[ωB97M-V//r2SCAN+rVV10] fluorinated α-phase Al2O3(0001) with 15.3 F per square nanometre, reaction AlH2* + F* + SiH4(g) → AlH3* + SiH3F(g) at a top Al atom (originally bonded to 3 O and 3 F), 1.37 nm² surface cell (remark: not checked against measurements): reaction energy of the ligand's uptake = 1.01 eV
[RPBE//r2SCAN+rVV10] α-AlF3(01-12) at its fivefold site, reaction Al* + F* + Hacac(g) → Al(acac)* + HF(g) at a top Al atom (originally bonded to 5 F), 1.92 nm² cell (remark: not checked against measurements): reaction energy of the ligand's uptake = -0.20 eV